{"compound": "decomposition of surface-bound CH₃CH₂OH to surface-bound CH₂CH₂OH and H on Mo(110) with 5.3 coadsorbed I atoms per nm²", "system": "simulation cell of 1.12 nm² in the surface plane", "method": "r²SCAN+rVV10//rev-vdW-DF2", "remark": "the same calculation in rev-vdW-DF2 missed its lab check on clean surfaces' barriers; the barrier may be too high, as the path starts above the reactants' lowest state", "Ea of the reverse step, with the products adsorbed apart as the reference [eV]": 1.08, "TS energy vs. gas-phase reactant [eV]": 0.23, "ΔEa,app (covered − clean), with gas-phase reference states [eV]": 0.68}
{"compound": "Rh(C₂H₄)₂* ⟶ Rh(C₂H₄)* + C₂H₄* on Al/Rh-terminated RhAl(110) with an Al(CH₃) areal density of 4.0 per nm²", "system": "simulation cell of 1.01 nm² in the surface plane", "method": "rev-vdW-DF2", "remark": "this method missed its lab check on clean surfaces' barriers; the layer rearranges into a lower form than its reference", "Ea of the reverse step, with the products adsorbed apart as the reference [eV]": 1.84}
{"compound": "dissociation of adsorbed SiH₂Cl₂ into adsorbed SiHCl₂ and adsorbed H on Ni-terminated δ-Ni₂Si(100), axes ordered b < a < c, at a CO precoverage of 5.7 nm⁻²", "system": "simulation cell of 1.05 nm² in the surface plane", "method": "r²SCAN+rVV10//rev-vdW-DF2", "remark": "the same calculation in rev-vdW-DF2 missed its lab check on clean surfaces' barriers; the layer rearranges into a higher form than its reference, and a lower one may exist", "Ea of the reverse step, with the products adsorbed apart as the reference [eV]": 0.08, "TS energy vs. gas-phase reactant [eV]": -1.55, "ΔEa,app (covered − clean), with gas-phase reference states [eV]": 0.53}
{"compound": "reaction SiH₃Cl* → SiH₂Cl* + H* on Ru/Si-terminated CsCl-type RuSi(110) precovered with 14.4 Si per nm²", "system": "simulation cell of 0.97 nm² in the surface plane", "method": "optB88-vdW//rev-vdW-DF2", "remark": "the same calculation in rev-vdW-DF2 missed its lab check on clean surfaces' barriers; the surface itself rearranges", "Ea of the reverse step, with the products adsorbed apart as the reference [eV]": 1.35}
{"compound": "decomposition of surface-bound N₂H₄ to surface-bound NH₂NH and H on Ir(111) with 2.9 coadsorbed CH₂CHCH₂ per nm²", "system": "simulation cell of 1.03 nm² in the surface plane", "method": "RPBE//rev-vdW-DF2", "remark": "the layer rearranges into a higher form than its reference, and a lower one may exist", "Ea of the reverse step, with the products adsorbed apart as the reference [eV]": 0.78}
{"compound": "the reaction SiH2I2* → SiH2I* + I* on Si-terminated tetragonal WSi2(112) precovered with 5.6 I per nm²", "system": "1.24 nm² cell", "method": "optB88-vdW//rev-vdW-DF2", "remark": "the same calculation in rev-vdW-DF2 missed its lab check on clean surfaces' barriers; the surface itself rearranges; the layer rearranges into a higher form than its reference, and a lower one may exist; an adsorbed state may be short-lived; the layer has a lower arrangement that the search missed; may include a further rebuilding of the surface", "Ea of the reverse step, with the products adsorbed apart as the reference [eV]": 1.30}
{"compound": "elementary step SiH₂I₂* → SiHI₂* + H* on the Co/Si-terminated CoSi(100) surface precovered by 0.6 iPr-dad nm⁻²", "system": "1.56 nm² cell, iPr-dad: 1,4-diisopropyl-1,4-diazabutadiene", "method": "RPBE//rev-vdW-DF2", "remark": "an adsorbed state may be short-lived", "Ea of the reverse step, with the products adsorbed apart as the reference [eV]": 0.31}
{"compound": "the reaction SiH2I2* → SiHI2* + H* on Si-terminated C54-TiSi2(111) precovered with 5.9 I per nm²", "system": "1.36 nm² cell", "method": "optB88-vdW//rev-vdW-DF2", "remark": "the same calculation in rev-vdW-DF2 missed its lab check on clean surfaces' barriers; the surface itself rearranges; the layer rearranges into a higher form than its reference, and a lower one may exist; the layer has a lower arrangement that the search missed; only an estimate, as no saddle converged", "Ea of the reverse step, with the products adsorbed apart as the reference [eV]": 1.30}
{"compound": "Al(CH₃)₃_ad → Al(CH₃)₂_ad + CH₃_ad on F-precovered Al₃Ti(110) (Al-term., 15.0 F_ad/nm²)", "system": "simulation cell of 1.4 nm² in the surface plane", "method": "optB88-vdW//rev-vdW-DF2", "remark": "the same calculation in rev-vdW-DF2 missed its lab check on clean surfaces' barriers; the surface itself rearranges; the layer rearranges into a lower form than its reference; the layer has a lower arrangement that the search missed; the saddle has no imaginary mode on a rigid slab; may include a further rebuilding of the surface; the saddle is mainly another motion than the bond's breaking", "Ea of the reverse step, with the products adsorbed apart as the reference [eV]": 2.25}
{"compound": "reaction Rh(cyclo[CCHCHCHCH])* → Rh* + cyclo[CCHCHCHCH]* on Si-terminated MnP-type RhSi(011) (axes b < a < c) precovered with 15.2 Si per nm²", "system": "simulation cell of 1.58 nm² in the surface plane", "method": "optB88-vdW//rev-vdW-DF2", "remark": "the same calculation in rev-vdW-DF2 missed its lab check on clean surfaces' barriers; the saddle has no imaginary mode on a rigid slab; the surface itself rearranges", "Ea of the reverse step, with the products adsorbed apart as the reference [eV]": 0.72, "ΔEa,app (covered − clean), with gas-phase reference states [eV]": -1.37}
{"compound": "the reaction Si2H6* → 2 SiH3* on Ni/Si-terminated NiSi(111) precovered with 1.9 (Cp) per nm²", "system": "1.54 nm² cell", "method": "RPBE//rev-vdW-DF2", "remark": "only an estimate, as no saddle converged", "Ea of the reverse step, with the products adsorbed apart as the reference [eV]": 2.10, "TS energy vs. gas-phase reactant [eV]": 0.88}
{"compound": "the reaction Si2H6* → 2 SiH3* on Si-terminated Mo3Si(110) precovered with 3.7 N(CH3)2 per nm²", "system": "1.35 nm² cell", "method": "rev-vdW-DF2", "remark": "this method missed its lab check on clean surfaces' barriers; the layer rearranges into a higher form than its reference, and a lower one may exist; the search may have missed a lower arrangement of the layer", "Ea of the reverse step, with the products adsorbed apart as the reference [eV]": 0.14, "TS energy vs. gas-phase reactant [eV]": -1.19}
{"compound": "reaction SiH2I2* → SiH2I* + I* on Si-terminated PtSi(011) (axes b < a < c) precovered with 4.4 PF3 per nm²", "system": "simulation cell of 1.58 nm² in the surface plane", "method": "optB88-vdW//rev-vdW-DF2", "remark": "the same calculation in rev-vdW-DF2 missed its lab check on clean surfaces' barriers; the layer rearranges into a lower form than its reference; an adsorbed state may be short-lived; the surface itself rearranges; the layer rearranges into a higher form than its reference, and a lower one may exist; the layer has a lower arrangement that the search missed; the search may have missed a lower arrangement of the layer", "Ea of the reverse step, with the products adsorbed apart as the reference [eV]": 1.37}